Simulation summary

- the Co adatom on Si-terminated fluorite CoSi2(111), ideal cut, lowest-energy termination: DFT-r2SCAN (remark: this method missed its lab check on pure metals' adatoms; a lower form of the defect may exist; this ideal face wouldn't be stable in equilibrium) E_m 1.46 eV, total activation energy of diffusion (E_form + E_mig), stoichiometric crystal at 300 °C 2.01 eV
- amorphous oxide of Ga and Zn in the atomic ratio 5:1, Ga atom (neighbours O at 1.84, 1.84, 1.86 and 1.92 Å; nearest metal Ga at 3.03 Å; 3.19 Å from the defect) at an O vacancy (charge +1; the missing O was bonded to 2 Ga and 1 Zn; nearest metals Ga at 1.8 Å, Ga at 2.1 Å, Zn at 2.4 Å, Ga at 2.8 Å and Ga at 3.2 Å): DFT-r2SCAN (remark: not checked against measurements; a learned potential made the glass; this method's Ga and In couplings were 30 to 70% too small in two measured radicals; the isotropic part lacks core polarization; this form is never the stable one in HSE06) A_iso(⁶⁹Ga) 94.8 MHz, smallest-magnitude principal component of the ⁶⁹Ga HFC tensor 94.0 MHz, intermediate-magnitude ⁶⁹Ga A-tensor principal component 94.8 MHz, largest-magnitude ⁶⁹Ga A-tensor principal component 95.5 MHz
- C interstitial at the asymmetric Σ17 (1 5̄ 5)/(7̄ 1̄ 1) grain boundary in bcc Mo (misorientation 61.9°), 64 sites prescreened with a machine-learned potential, this one at rank 7 from the most stable, 0.71 solute atoms per square nanometre: DFT-PBEsol (remark: not checked against measurements) segregation energy E_seg, referenced to the lowest-energy site in bulk Mo (negative means segregation is favorable) -1.63 eV
- C–Si pair (neutral atoms, isolated), lowest state found, referenced to the free atoms: scalar-relativistic Hartree-Fock (remark: not checked against measurements) interaction potential at an internuclear distance of 0.7 Å 88.78 eV, interaction potential at an internuclear distance of 0.8 Å 57.75 eV, interaction potential at an internuclear distance of 0.9 Å 37.67 eV, interaction potential at an internuclear distance of 1 Å 23.70 eV, interaction potential at an internuclear distance of 1.1 Å 14.03 eV, interaction potential at an internuclear distance of 1.2 Å 7.413 eV
- rutile TiO2, (110) film at +2% biaxial strain, space group Ima2, the ideal rutile cell's axes a ≤ b: PBEsol on r²SCAN+rVV10 geometries (remark: this method missed its lab check) optical dielectric constant along the a axis 7.06, optical dielectric constant along the b axis 7.06, optical permittivity ε_∞ along c 8.56
- wurtzite ZnO (P6₃mc), complex of oxygen-site nitrogen and a zinc vacancy, charge -2, spin 1/2, about Cs symmetry, nucleus: O with 3 Zn at 1.88 Å, 3.64 Å from the atom with the most spin: DD-PBE0 on HSE06 geometries ¹⁷O isotropic hyperfine coupling constant -1.18 MHz, ¹⁷O dipolar hyperfine coupling T (A∥ = a_iso + 2T) -0.84 MHz, oxygen-17 quadrupole coupling constant (QCC) 4.39 MHz, N↑ − N↓ in the atom's Voronoi cell 0.004 electrons
- Ti₂Cu (I4/mmm), after r2SCAN structural relaxation: DFT-HSE06 v_F (Fermi-surface average) 5.53 ×10⁵ m/s
- InP (F4̄3m), ordered alloy with Ga substituting for 1 of 8 In atoms, electrically neutral F4̄3m cell of In₇GaP₈, shear loading along [112̄] on (111), fully relaxed apart from the imposed shear: DFT-r2SCAN volume strain ε_V under 42% applied shear strain -6.1 %
- the reaction NH3* → NH2* + H* on Si-terminated HfSi(210) (axes b < c < a): harmonic transition-state theory on RPBE//rev-vdW-DF2 log10 of the forward rate coefficient in s⁻¹ at 200 °C 0.7, log10 of the forward rate coefficient in s⁻¹ at 300 °C 2.7, log10 of the forward rate coefficient in s⁻¹ at 400 °C 4.1, base-10 logarithm of the per-site reverse rate constant in s⁻¹ at 300 °C and unit coverages 7.2, log10 of the reactive sticking coefficient at 300 °C -5.4
- dissociative electron capture by gaseous CBrI₃ to give CBrI₂⁻ and atomic iodine: PBE0-D3(BJ)//ωB97X-D3(BJ) (remark: not checked against measurements) 0 K thermochemical limit for the reaction -0.75 eV
- CNC(CH₃)NC(a) → CNC(CH₂)NC(a) + H(a) on the Rh(111) surface with a preadsorbed oxygen density of 9.9 atoms/nm², in-plane cell area 1.01 nm²: rev-vdW-DF2 (remark: not checked against measurements; the layer rearranges into a higher form than its reference, and a lower one may exist; the search may have missed a lower arrangement of the layer) reaction energy relative to isolated adsorbed species, without coadsorbate interactions 1.19 eV
- interstitial C at the asymmetric 52.2° grain boundary (3 -4 0)/(2 -11 10) (Σ75) in CsCl-type NiAl, site ranked 77 of 108 from the most stable by a learned potential, 0.81 solute atoms per nm²: PBEsol + Landauer transport (remark: the same calculation in r2SCAN missed its lab check on pure metals' clean boundaries; may depend on the cell's size; may not be converged) ΔRA relative to the clean boundary 0.135 fΩ m², RA 0.824 fΩ m², mean electron reflectivity seen from the (3 4̄ 0) grain 45.8 %, mean electron reflectivity seen from the (2 1̄1 10) grain 46.2 %, G/A (Landauer) 0.5584 ×10¹⁵ S/m²
- self-trapped holes (a peroxide at charge +2) in amorphous InGaZnO4 (cooled at 3 K/ps): DFT-r2SCAN (remark: a learned potential made the glass; not checked against measurements, and a related check on crystals missed) standard deviation among valence-band-edge sites of the +2/0 charge-state transition level 0.16 eV, s.d. across sites at the valence band maximum of the transition energy level ε(+2/0), with the VBM as the energy zero 0.11 eV
- wurtzite GaN, hydrogen interstitial, 1×10²⁰ cm⁻³ of defects in the -1 charge state, neglecting phonon-carrier scattering: PBEsol (partly with r²SCAN force constants) + T-matrix and Boltzmann transport (remark: the same calculation in r2SCAN missed its lab check on dopants that give free carriers; the defect's scattering is probably a little low) average phonon-defect scattering rate at 1 THz 0.069 ns⁻¹, average phonon-defect scattering rate at 1.5 THz 0.35 ns⁻¹, average phonon-defect scattering rate at 2 THz 1.1 ns⁻¹, average phonon-defect scattering rate at 3 THz 8.8 ns⁻¹, average phonon-defect scattering rate at 4 THz 53 ns⁻¹, average phonon-defect scattering rate at 6 THz 25 ns⁻¹
- transition state 1 in the aqueous-phase Si–O scission of the SiO₂ model cluster Si(OH)₃-OSiH₃ by HF, 1 further explicit water, etchant at 1 mol/L, associative path; at this point: Si-F forms and 2 H transfers: B3LYP-D4/C-PCM length of the Si–O bond to the leaving group 1.681 Å, abs(ν_imag) 187 cm-1, forming Si–F bond distance 2.031 Å, angle between the forming bond and the leaving-group bond 179 °
- NMe3 adsorbed on amorphous SiO2 with 4.1 Si-CH3 per nm², molecularly adsorbed at 0.69 per nm²: r²SCAN+rVV10 (remark: one small patch, and a learned potential made the glass) surface deformation energy 0.03 eV, adsorbate contribution to the deformation energy 0.00 eV, adsorbate-surface interaction energy E_int at the adsorbed geometry -0.55 eV, non-local van der Waals contribution to the adsorption energy -0.34 eV
- a 4-atom Co cluster on Al(111), lowest flat-lying form: r²SCAN+rVV10 shortest Co-Co distance in the cluster 2.36 Å, nearest-neighbour distance to surface Al 2.36 Å, Hirshfeld-partitioned net spin moment on the supported cluster 6.8 μB, cluster adhesion energy referenced to the unrelaxed gas-phase cluster in its supported shape (positive means bound) 8.24 eV
- CH₃C(O)CHCHC(CC)CC + O → CH₂C(O)CHCHC(CC)CC + OH reaction with all species adsorbed on Ru(101̄1): harmonic transition-state theory on r²SCAN+rVV10//rev-vdW-DF2 (remark: the same calculation in rev-vdW-DF2 missed its lab check on barriers; the barrier may be too low, as DFT didn't follow the whole path; the barrier may be far too high, as the path may not begin at the reactant's lowest pose) log10(k_f/s⁻¹) at 200 °C, per site at unit coverages -0.9, log10(k_f/s⁻¹) at 300 °C, per site at unit coverages 1.5, log10(k_f/s⁻¹) at 400 °C, per site at unit coverages 3.1, base-10 logarithm of the per-site reverse rate constant in s⁻¹ at 300 °C and unit coverages 1.5
- gaseous Sn(NMe2)2, name: bis(dimethylamido)tin: binary-encounter-Bethe (BEB) theory on Hartree-Fock orbitals with an ωB97M-V threshold (remark: not checked against measurements) total ionisation cross section σ_ion for 8 eV electrons 0.114 Å², total ionisation cross section σ_ion for 10 eV electrons 0.834 Å², total ionisation cross section σ_ion for 12 eV electrons 1.94 Å², total ionisation cross section σ_ion for 15 eV electrons 3.84 Å², total ionisation cross section σ_ion for 20 eV electrons 8.05 Å², total ionisation cross section σ_ion for 30 eV electrons 14.2 Å²
- elementary step Ta(CO)₄(ad) → Ta(CO)₃(ad) + CO(ad) on ε-TaN(101̄1) terminated by N atoms: optB88-vdW//rev-vdW-DF2 (remark: the same calculation in rev-vdW-DF2 missed its lab check) barrier height from the adsorbed reactant to the transition state 0.37 eV
- IrSi (Pnma), V_Ir–O complex, O neighbouring 2 Si and 1 Ir, vacancy creation included, O from H₂O precursor giving off H₂, Ir removed to its elemental phase: DFT-r2SCAN (remark: not checked against measurements) dissolution energy neglecting zero-point vibrations 2.06 eV, solution energy E_sol including zero-point energy 1.85 eV
- dipolar dissociation (DD) channel e⁻ + RuCl₂(NH₂) → Cl⁻ + [RuCl(NH₂)]⁺ + e⁻ (gas phase): CCSD(T)//ωB97X-D3(BJ) (remark: not checked against measurements) 0 K thermochemical limit for the reaction 7.99 eV
- outward diffusion of F at the Si-terminated Mo3Si(110) surface, 1.5 F atoms/nm², from its most stable site up to 2.15 Å deep to that on the surface: r²SCAN+rVV10 on rescaled rev-vdW-DF2 geometries (remark: not checked against measurements; the saddle leads to a state with a displaced host atom) overall ΔE‡ (no ZPE correction) 0.22 eV
- 4H-SiC, complex of a carbon vacancy and a silicon vacancy, 4H polytype, charge 0, spin 1, on the hexagonal site of Si and the quasi-cubic site of C, about Cs symmetry, nucleus: Si with 4 C at 1.83 to 1.90 Å, 1.83 Å from the atom with the most spin, mean of 2 alike: DFT-HSE06 (remark: the ground state is unsure; the isotropic part lacks core polarization) ²⁹Si principal hyperfine coupling constant (smallest in magnitude) 8.88 MHz, ²⁹Si principal hyperfine coupling constant (intermediate in magnitude) 9.72 MHz, largest-magnitude principal component of A(²⁹Si) 10.3 MHz
- gaseous Mo(N2), name: (dinitrogen)molybdenum: binary-encounter-Bethe (BEB) theory on Hartree-Fock orbitals with an ωB97M-V threshold (remark: not checked against measurements; Hartree-Fock's electronic state may differ from DFT's) maximum total electron-impact ionization cross section 8.95 Å², position of the maximum in the electron ionisation cross-section 68 eV
- dissociation of adsorbed cyclo[CH(SiH₂)CHCHCHCH] into cyclo[CH(SiH)CHCHCHCH]* and H* on Ni/Si-terminated NiSi(111): rev-vdW-DF2 (remark: not checked against measurements) reaction energy relative to isolated adsorbed species, without coadsorbate interactions -0.31 eV
- RuAl(110) (clean surface), surface Ru atom (bonded to H, 6 Al and 4 Ru; 0.1 Å above the adsorbate-free surface's top heavy atom; one of 2 alike) beside intact adsorbed GaEt3, θ = 1.00 nm⁻²: r²SCAN ΔSCF on r²SCAN+rVV10 geometries (remark: its lab check passed, but had no case like this; partly dissociated, with a bond stretched by over 18%; at best metastable, as a reacted form is lower) ΔBE(Ru 3d5/2) vs. the substrate peak -0.11 eV, Ru 3d5/2 XPS shift due to initial-state effects, measured from the substrate's own peak 0.00 eV, core-hole screening contribution to the Ru 3d5/2 BE shift relative to the substrate signal -0.11 eV
- m-ZrO₂ (100) slab in vacuum (P21/c, 6 cation layers), NH₃ coverage of 1 per 28 Å² on each side: r²SCAN+rVV10 (remark: not checked against measurements) average M–NH₃ bond length for surface NH₃ coordinated to 1 cation 2.36 Å, average q_Bader of surface NH₃ bound to 1 cation 0.07 e, average surface M–O_2c bond length 2.00 Å, average net atomic charge (Bader) of surface oxygen with 2 cation neighbors -1.25 e, average surface M–O_4c bond length 2.24 Å, average net atomic charge (Bader) of surface oxygen with 4 cation neighbors -1.38 e
- electron-attachment-induced H₂O loss from gas-phase SnF₄(OH₂) giving SnF₄⁻: PBE0-D3(BJ)//ωB97X-D3(BJ) (remark: not checked against measurements) 0 K thermochemical limit for the reaction -1.81 eV
- polar o-ZrO₂ with 9.38% of the cations replaced by Ti, zero stress, single Zr₂₉Ti₃O₆₄ SQS, single domain, axis 1 ∥ long axis, axis 3 ∥ P (fluorite reference): DFT-PBEsol (remark: not checked against measurements) piezoelectric modulus d33 -4.8 pm/V, piezoelectric modulus d31 -12.8 pm/V, piezoelectric modulus d32 -4.4 pm/V, piezoelectric modulus d15 -8.4 pm/V, piezoelectric modulus d24 7.1 pm/V, thin-film piezoelectric coefficient d33,f along c, substrate-clamped -8.13 pm/V
- Si2CN4 (Aea2), interstitial As: DD-RSH-CAM (remark: a lower state may be missing; this method missed its lab check on levels) ZPL for capture of a valence-band hole (initial charge state -1) 4.01 eV, relaxation energy E_rel (hole capture, initial charge -1) 1.46 eV, avg. phonon energy (h⁺ capture at q = -1) 87 meV, classical barrier for nonradiative hole capture in charge state -1 1.10 eV, luminescence peak if a centre of charge -1 captures a hole radiatively 2.54 eV, emission FWHM at 300 K for hole capture in charge state -1 0.87 eV
- Zr-substituted wurtzite Al₀.₇₅Sc₀.₂₅N (cation-site fraction 6.25%) with compensating cation vacancies (cation-site fraction 2.08%), (0001) film, -3% biaxial strain, one Al₃₂Sc₁₂Zr₃N₄₈ SQS, single-domain: r²SCAN+rVV10 (remark: not checked against measurements) stiffness tensor element c11 326 GPa, stiffness tensor element c12 178 GPa, stiffness tensor element c13 134 GPa, stiffness tensor element c33 269 GPa, stiffness tensor element c44 83 GPa